First-principles data

r2SCAN predicts that a (10-10)-oriented Pd4Cu3Ga2 surface in P-3m1 (slab thickness = 14.5 Å) has a density of states within about 0.2 eV of the Fermi level of 0.280 states/eV per atom.
PBEsol predicts that Sr4AsPClBr in P2/m has an energy of formation of -1.67 eV per atom.